Formula; Symmetry; Functional; Conduction-band effective mass [mₑ]
GaMo3S6; Imm2; r²SCAN; 1.10
ReP4; Pbca; r²SCAN; 1.70
NbSeCl3; P2/c; r2SCAN+rVV10; 2.00
YCuS2; P2_12_12_1; r²SCAN; 0.63
CaGeP2; C2/c; r²SCAN; 0.61
C6H10N4O4; P-1; r2SCAN+rVV10; 2.30
NaAgNpS3; P2_1/m; r²SCAN; 10.00
Na2TlAg3Cl6; C2/m; r2SCAN+rVV10; 1.00
CsAgBr6; P-1; r2SCAN+rVV10; 0.59
RuP4; C2/c; r²SCAN; 1.00
NiTiO3; P1; r2SCAN+U; 18.00
ordered PbTe0.5Se0.25S0.25; P2/m; r2SCAN+rVV10; 0.18